Calculated properties

1. clean TiN(100) surface, Ti atom (bonded to 4 Br, and to N of the surface) of intact adsorbed TiBr4, surface coverage 0.86 nm⁻²: r2SCAN+rVV10 Ti-Br bond distance 2.54 Å, distance from adsorbate Ti to the bonded surface N atom 1.97 Å, height relative to the topmost heavy atom of the surface before adsorption 2.1 Å